compound	symmetry	theory	result	experiment
tetragonal C24H20N4	#121	HSE06	calculated Eg (direct) 3.95 eV; calculated electronic band gap Eg with SOC included 3.90 eV	-
tetragonal TaN	#109	r2SCAN shifted to the HSE06 gap	refractive index for 589 nm light polarised normal to the c axis 5.34; refractive index n in the crystallographic c direction at λ = 589 nm 4.97	TaN (phase not stated): refractive index 3.538 (film, at 488 nm), refractive index 3.343 (film, at 632.8 nm)
tetragonal ScCu2Ge2	#139	r2SCAN	formation energy from the elements -0.41 eV atom⁻¹	-
tetragonal Rh2AuBi2	#127	r2SCAN	average atomic basin volume of rhodium from Bader analysis 17.4 Å³; average atomic basin volume of gold from Bader analysis 22.3 Å³; average atomic basin volume of bismuth from Bader analysis 21.0 Å³	-
β-Tl4CrI6	-	r2SCAN+U+rVV10	n(Tl 6s) per atom summed over filled states 1.9; band center ε_6s − E_VBM of occupied Tl states -4.59 eV; n(Tl 6p) per atom summed over filled states 1.0; n(Cr 3d) per atom summed over filled states 4.7; band center ε_3d − E_VBM of occupied Cr states -1.76 eV; n(I 5p) per atom summed over filled states 5.3	-
Y2ZrIr3	P63/mmc	r2SCAN	density of states at the Fermi level with spin-orbit coupling 0.49 per eV per atom; atomization energy per atom with SOC 6.40 eV atom⁻¹	-
LaRhIrSi2	I-4m2	r2SCAN	elastic constant C11 286 GPa; elastic constant C12 123 GPa; elastic constant C13 87.7 GPa; elastic constant C33 172 GPa; elastic constant C44 109 GPa; elastic constant C66 136 GPa	-
monoclinic AgPt2Se4	#10	r2SCAN	Pugh's ratio B/G 3.01; longitudinal speed of sound 3.56 km s⁻¹; transverse elastic wave velocity vt 1.71 km s⁻¹; mean acoustic wave velocity 1.92 km s⁻¹; Debye temperature 203 K; κ_min 0.49 W/(m·K)	-
rhombohedral Sc2AuZn16	#160	r2SCAN	n(Sc 3d) per atom summed over filled states 2.3; Sc 3d-band center vs. EF (occupied states) -1.60 eV; n(Au 5d) per atom summed over filled states 9.8; Au 5d-band center vs. EF (occupied states) -5.17 eV; n(Zn 3d) per atom summed over filled states 10; Zn 3d-band center vs. EF (occupied states) -7.86 eV	-
orthorhombic La3CuGe3	#44	r2SCAN	density of electronic states at εF 0.46 per eV per atom	-
orthorhombic FrH2AsO4	#43	r2SCAN	atomic volume 16.7 Å3/atom	-
orthorhombic Sr2GaBiSb	#59	r2SCAN+rVV10	real part ε1 of the complex permittivity for 633 nm light 8.0; absorptive part ε2 of the complex permittivity for 633 nm light 11	-
orthorhombic Y4SnTe2S	#74	r2SCAN+rVV10	450 nm reflectance 32 %; 550 nm reflectance 33 %; 633 nm reflectance 34 %; 650 nm reflectance 34 %	-
rhombohedral Ni2(SO4)3	#148	r2SCAN+U	n(Ni 3d) per atom summed over filled states 8.1; band center ε_3d − E_VBM of occupied Ni states -2.76 eV; n(S 3p) per atom summed over filled states 1.2; band center ε_3p − E_VBM of occupied S states -6.19 eV; n(O 2p) per atom summed over filled states 4.8; band center ε_2p − E_VBM of occupied O states -3.08 eV	-
trigonal Na2GeTeO6	#163	r2SCAN	n(Te 5p) per atom summed over filled states 1.3; band center ε_5p − E_VBM of occupied Te states -4.63 eV; n(O 2p) per atom summed over filled states 5.0; band center ε_2p − E_VBM of occupied O states -1.78 eV	-
rhombohedral Li8CeSe6	#148	r2SCAN	formation energy from the elements -1.51 eV atom⁻¹	-